When a neutral silicon-on-germanium antisite (next to 1 Si and 3 Sn) in SnGe₄Si₉ [#160] (simulation box of 42 atoms) is calculated with r2SCAN-L, the average DOS within approximately ±0.4 eV of the Fermi level is 0.060 states/eV per atom.

When tin substituting for titanium (site 2 of 4) in ordered Zr₀.₅Ti₀.₅N [#99] (12.5% Sn-doped) is calculated with r²SCAN, the average DOS within approximately ±0.4 eV of the Fermi level is 0.416 states/eV per atom.

We ran HSE12s on SnInAu [#131] and found that its average DOS within approximately ±0.4 eV of the Fermi level is 0.318 states/eV per atom.

We ran GGA-PBEsol on iridium substituting for cobalt in AlNiCoFe [#216] (on 1 of 8 sublattice sites) and found that its average DOS within approximately ±0.4 eV of the Fermi level is 0.962 states/eV per atom, its spin polarization around the Fermi energy is -57.07 %, its net magnetic moment of the simulation cell (spin only) is 33.77 μ_B and its largest atomic spin magnetic moment is 2.741 μ_B.

When SnSi₃C [#160] is calculated with r²SCAN, the average DOS within approximately ±0.4 eV of the Fermi level is 0.131 states/eV per atom.

When a neutral silicon vacancy (site 3 of 4) in Mo₂Ti₃Si₃ [#38] (simulation box of 32 atoms) is calculated with r2SCAN+SOC, the average DOS within approximately ±0.4 eV of the Fermi level is 0.717 states/eV per atom.

We ran r²SCAN on Sn₂Pt₉Hf [#123] and found that its average DOS within approximately ±0.4 eV of the Fermi level is 0.295 states/eV per atom.

When Hf4Ta3C7 [C2/m] is calculated with SCAN, the average DOS within approximately ±0.4 eV of the Fermi level is 0.233 states/eV per atom.

We ran HISS on a neutral tantalum self-interstitial in ordered HfTaS₀.₅Se₃.₅ [#156] (simulation box of 36 atoms) and found that its average DOS within approximately ±0.4 eV of the Fermi level is 0.396 states/eV per atom.

We ran EV93 on a neutral zirconium-on-magnesium antisite in Zr₃MgN [#47] (simulation box of 30 atoms) and found that its average DOS within approximately ±0.4 eV of the Fermi level is 0.715 states/eV per atom.

We ran r²SCAN on a neutral palladium-on-germanium antisite (next to 2 Ge, 2 Pd and 4 Pt) in PdPt₇Ge₃Si₅ [#6] (simulation box of 32 atoms) and found that its average DOS within approximately ±0.4 eV of the Fermi level is 0.235 states/eV per atom.

We ran r2SCAN+D3(BJ) on Bi₄SeS₂ [#166] and found that its average DOS within approximately ±0.4 eV of the Fermi level is 0.176 states/eV per atom.

We ran r²SCAN on a neutral nitrogen vacancy (next to 2 Hf, 1 Ti and 3 Zr) in ordered Hf₀.₂₅Zr₀.₅Ti₀.₂₅N [#119] (simulation box of 32 atoms) and found that its average DOS within approximately ±0.4 eV of the Fermi level is 0.373 states/eV per atom.

We ran r²SCAN on oxygen substituting for nitrogen (site 1 of 4) in ZrHf₄CN₄ [#107] (on 1 of 20 sublattice sites) and found that its average DOS within approximately ±0.4 eV of the Fermi level is 0.260 states/eV per atom.

We ran r2SCAN+SOC on La₅Mg₄Sr [#123] and found that its average DOS within approximately ±0.4 eV of the Fermi level is 1.112 states/eV per atom.

When a neutral platinum self-interstitial in Pt₂CoIrLa₆ [#146] (simulation box of 30 atoms) is calculated with r2SCAN+rVV10, the average DOS within approximately ±0.4 eV of the Fermi level is 0.736 states/eV per atom.

When a neutral scandium vacancy (14-fold site) in Sn₂PtSc₆ [#157] (simulation box of 27 atoms) is calculated with HSE12s, the average DOS within approximately ±0.4 eV of the Fermi level is 0.821 states/eV per atom.

When a neutral Ta vacancy in Sr3Ta2TiO9 [P-3m1] (30-atom cell) is calculated with HSE, the average DOS within approximately ±0.4 eV of the Fermi level is 0.253 states/eV per atom.

When carbon substituting for nitrogen (site 2 of 7) in Ti₂Zr₄HfN₇ [#160] (14.3% C-doped) is calculated with r2SCAN+SOC, the average DOS within approximately ±0.4 eV of the Fermi level is 0.338 states/eV per atom.

When Y₆AsSe₅ [#12] is calculated with optB88-vdW, the average DOS within approximately ±0.4 eV of the Fermi level is 0.467 states/eV per atom.

When a neutral manganese vacancy in RhMn [#221] (simulation box of 32 atoms) is calculated with BEEF-vdW, the average DOS within approximately ±0.4 eV of the Fermi level is 0.874 states/eV per atom, the spin polarization around the Fermi energy is 66.08 %, the net magnetic moment of the simulation cell (spin only) is 59.26 μ_B and the largest atomic spin magnetic moment is 3.441 μ_B.

We ran DFT-LDA on Ni3Sn-type InTi₃ and found that its average DOS within approximately ±0.4 eV of the Fermi level is 1.323 states/eV per atom.

We ran HISS on a neutral palladium vacancy (site 3 of 3) in AuPd₅ [#12] (simulation box of 36 atoms) and found that its average DOS within approximately ±0.4 eV of the Fermi level is 0.992 states/eV per atom.

We ran r²SCAN on a neutral lanthanum-on-palladium antisite in La₂Pd₆BSn [#12] (simulation box of 30 atoms) and found that its average DOS within approximately ±0.4 eV of the Fermi level is 0.412 states/eV per atom.

We ran r2SCAN+D3(BJ) on a neutral titanium self-interstitial in TiTe [#129] (simulation box of 32 atoms) and found that its average DOS within approximately ±0.4 eV of the Fermi level is 0.760 states/eV per atom.

When gallium substituting for silicon (site 2 of 2) in MoSi₃C₄ [#25] (8.33% Ga-doped) is calculated with r2SCAN+SOC, the average DOS within approximately ±0.4 eV of the Fermi level is 0.305 states/eV per atom.

We ran GGA-PBEsol on GaMgBa [#129] and found that its average DOS within approximately ±0.4 eV of the Fermi level is 0.753 states/eV per atom.

We ran rVV10 on ReW₃S₄Se₄ [#25] and found that its average DOS within approximately ±0.4 eV of the Fermi level is 0.248 states/eV per atom, its spin polarization around the Fermi energy is 5.03 % and its largest atomic spin magnetic moment is 0.197 μ_B.

When Mo₂WC₃ [#189] is calculated with GGA-PBEsol, the average DOS within approximately ±0.4 eV of the Fermi level is 0.210 states/eV per atom.

We ran DFT-LDA on ordered BaIn₂.₅AlGa₀.₅ [#115] and found that its average DOS within approximately ±0.4 eV of the Fermi level is 0.319 states/eV per atom.

When a neutral arsenic vacancy (next to 2 Bi and 4 Sb) in BiSbAs₂ [#6] (simulation box of 32 atoms) is calculated with GGA-PBEsol, the average DOS within approximately ±0.4 eV of the Fermi level is 0.273 states/eV per atom.

We ran vdW-DF2 on Rh₃Y₂Mg [#164] and found that its average DOS within approximately ±0.4 eV of the Fermi level is 0.358 states/eV per atom.